DFT results

[the study of adsorption in HSE06 (starting from r²SCAN+rVV10's structures)] Na2AgGdBr6 in R-3, (10-11) surface: HSE06 adsorption energy of CO = -0.188 eV
[r²SCAN+rVV10] Cs2Te2 in P63/mmc, No. 194: formation enthalpy = -1.06 eV atom⁻¹
[HSE06+D3] Te3SeO8 in P-1, No. 2: formation enthalpy = -0.92 eV atom⁻¹
[r²SCANh] Ca32Ti7NbN32 in P1, No. 1, element: H: avg. E_bind per interstitial H atom = 1.40 eV, ΔV/V0 on H insertion = 0.0 %, hydrogen atoms accommodated per host formula unit = 1, theoretical bandgap of the H-filled structure = 2.60 eV
[HSE06 with spin-orbit coupling] Ag3NbSe4 in P-43m, No. 215: theoretical band-gap energy = 2.16 eV
[HSE] In2ZrSe3 in P21/m, No. 11: theoretical band-gap energy = 0.60 eV
[HSE] Ca3Ga2P4 in C2/c, No. 15: theoretical smallest direct gap = 1.79 eV
[HSE06+D3] AgZn2AlTe4 in I-42m, No. 121: mean atomic volume = 28.4 Å3/atom